DFT results

At the optB86b-vdW on r2SCAN geometries level, dissolved Hf in W in Pm-3n (remark: the same calculation in r2SCAN missed its lab check on differences between solutes) shows a Q_vac (equilibrium, from the most stable site) of 6.52 eV.